Simulation summary

compound; symmetry; functional; computed bandgap [eV]
Fr2NiH4; I4/mmm, #139; r2SCAN+rVV10; 1.08